Calculated properties

Sc2Mn2Sn2C (C2/m); DFT-r2SCAN; Bader partial charge averaged over Sc sites: 1.58 e; Bader partial charge averaged over Mn sites: 0.29 e; Bader partial charge averaged over Sn sites: -0.88 e; Bader partial charge averaged over C sites: -1.98 e